DFT results

orthorhombic NiSbAs (Pmn21), element: Sb by PBEsol, harmonic → one-dimensional root mean square displacement of antimony atoms at 298 K (PBEsol) 0.0801 Å